With r2SCAN meta-GGA, we obtain for V4CrCo [P4/mmm] a mean local plus induced spin moment per Cr atom of 0.62 μB and a mean local plus induced spin moment per Co atom of 0.95 μB.
Calculations on orthorhombic Cl2F6KOs [Pmmn, orthorhombic] with r2SCAN+rVV10 yield a mean local plus induced spin moment per Os atom of 3 μB.
With r2SCAN meta-GGA, we obtain for rhombohedral CrNaSe2 [R-3m, rhombohedral] a mean local plus induced spin moment per Cr atom of 3 μB.
With r2SCAN+U+rVV10, we obtain for K2CoI4 [P21/m] a mean local plus induced spin moment per Co atom of 3 μB.
With r2SCAN meta-GGA, we obtain for monoclinic Cs8Fe2O7 [P21/c, monoclinic] a mean local plus induced spin moment per Fe atom of 4.88 μB.
Calculations on Cs4VS4 [P42/nmc] with r2SCAN+rVV10 yield a mean local plus induced spin moment per V atom of 1 μB.
Calculations on trigonal GeI6TlV [P312, trigonal] with r2SCAN+U+rVV10 yield a mean local plus induced spin moment per V atom of 2 μB.
With r2SCAN meta-GGA, we obtain for tetragonal AgF6GaPd [P42nm, tetragonal] a mean local plus induced spin moment per Pd atom of 2 μB.
Calculations on cubic Cs2F6KMo [Fm-3m, cubic] with r2SCAN+U yield a mean local plus induced spin moment per Mo atom of 3 μB.
With r2SCAN+U, we obtain for EuCd2 [Imma] a mean local plus induced spin moment per Eu atom of 7.45 μB.
With r2SCAN meta-GGA, we obtain for FeNiGe4 [I4/mcm] (remark: With all its spins parallel, the crystal lies 104 meV per spin above this order in r2SCAN, which is far less than in the model. So its spins don't follow the model, and none of these values can be relied on) a mean local plus induced spin moment per Fe atom of 1.48 μB.
With r2SCAN+U, we obtain for triclinic O6Sr2TaTi [P-1, triclinic] a mean local plus induced spin moment per Ti atom of 1 μB.
With r2SCAN+U, we obtain for monoclinic B2CoEu2O6 [C2/m, monoclinic] a mean local plus induced spin moment per Eu atom of 6.98 μB and a mean local plus induced spin moment per Co atom of 2.97 μB.
With r2SCAN+U, we obtain for InTiF4 [C2/c] a mean local plus induced spin moment per Ti atom of 1 μB.
Calculations on Rb2NaHgF6 [I4/mmm] with r2SCAN meta-GGA yield a mean local plus induced spin moment per Hg atom of 1 μB.
Calculations on tetragonal NbO6RuSr2 [I4/m, tetragonal] with r2SCAN meta-GGA yield a mean local plus induced spin moment per Ru atom of 1 μB.
Calculations on Pd5Pt [C2/m] with r2SCAN meta-GGA yield a mean local plus induced spin moment per Pt atom of 0.48 μB.
Calculations on rhombohedral B2BaNbO6 [R-3, rhombohedral] with r2SCAN meta-GGA yield a mean local plus induced spin moment per Nb atom of 1 μB.
With r2SCAN meta-GGA, we obtain for ScZrGe [P-62m] (remark: With all its spins parallel, the crystal lies 23 meV per spin above this order in r2SCAN, which is far more than in the model. So its spins don't follow the model, and none of these values can be relied on) a mean local plus induced spin moment per Zr atom of 1.4 μB.
Calculations on orthorhombic AuCs2NiO4 [Fdd2, orthorhombic] with r2SCAN+U+rVV10 yield a mean local plus induced spin moment per Ni atom of 1 μB.
With r2SCAN meta-GGA, we obtain for monoclinic GdKO7P2 [C2, monoclinic] a mean local plus induced spin moment per Gd atom of 7 μB.
Calculations on orthorhombic AuCoCuLa2 [Cmcm, orthorhombic] with r2SCAN meta-GGA yield a mean local plus induced spin moment per Co atom of 1.03 μB.
With r2SCAN meta-GGA, we obtain for TiCrFeAl [F-43m] a mean local plus induced spin moment per Cr atom of 2.99 μB.
With r2SCAN meta-GGA, we obtain for Na2MnN2 [Ibam] a mean local plus induced spin moment per Mn atom of 1.71 μB.